SiGe (space group Iba2), +1.2% biaxial strain in the (001) plane | DFT (PBEsol) | first-shell Si bond distance (max.): 2.448 Å | out-of-plane strain normal to (001): -0.701 %
BaSi6N8 (space group Imm2), -1% biaxial strain in the (100) plane | DFT (r2SCAN) | first-shell Si bond distance (max.): 1.763 Å | out-of-plane strain normal to (100): 0.621 %
NiCoSi4 (space group C2/m), -1.5% biaxial strain in the (010) plane | DFT (PBE) | first-shell Si bond distance (max.): 2.707 Å | out-of-plane strain normal to (010): 1.137 %
NiPtSi2 (space group Pmc21), -3% biaxial strain in the (100) plane | DFT (PBE) | first-shell Si bond distance (max.): 2.769 Å | out-of-plane strain normal to (100): 3.378 %
titanium monosilicide (space group Cmmm), +1.2% biaxial strain in the (100) plane | DFT (PBEsol) | first-shell Si bond distance (max.): 2.833 Å | out-of-plane strain normal to (100): -1.266 %
PdTiSi2 (space group Pmc21) | DFT (PBEsol) | first-shell Si bond distance (max.): 2.840 Å
SnMg4GeSi2O12 (space group P1), +1% biaxial strain in the (100) plane | DFT (PBEsol) | first-shell Si bond distance (max.): 1.676 Å | out-of-plane strain normal to (100): -0.845 %
TiSi2O6 (space group C2), +1.6% biaxial strain in the (001) plane | DFT (PBEsol) | first-shell Si bond distance (max.): 1.632 Å | out-of-plane strain normal to (001): -0.377 %
SiGe9 (space group Imm2), -0.5% biaxial strain in the (100) plane | DFT (PBEsol) | first-shell Si bond distance (max.): 2.421 Å | out-of-plane strain normal to (100): 0.241 %
GeSi5C2 (space group Pmm2), +1% biaxial strain in the (001) plane | DFT (PBE) | first-shell Si bond distance (max.): 2.322 Å | out-of-plane strain normal to (001): -0.834 %
C54 titanium disilicide | DFT (PBE) | first-shell Si bond distance (max.): 2.803 Å
GeSi3C3Sn (space group Pm), +0.75% uniaxial strain along [001] | DFT (r2SCAN) | first-shell Si bond distance (max.): 2.037 Å | average lateral strain: -0.148 %